PdTaF6 (No. 139) / r2SCAN / electrons per atom (filled shells, Pd 4d) 9.0 / band centre from the valence band top (filled shells, Pd 4d) -1.14 eV / electrons per atom (filled shells, Ta 5d) 2.0 / band centre from the valence band top (filled shells, Ta 5d) -7.67 eV / electrons per atom (filled shells, F 2p) 5.5 / band centre from the valence band top (filled shells, F 2p) -6.34 eV
MgV3O(PO4)3 (No. 11) / r2SCAN+U / energy above hull 60 meV/atom / density 3.41 g/cm³
Ca7H12I2 (No. 174) / HSE06 / theoretical band gap 4.19 eV
SnIr2S5 (P2/m), 193Ir Mössbauer spectrum / r2SCAN+rVV10 / mean isomer shift against Ir metal -0.43 mm/s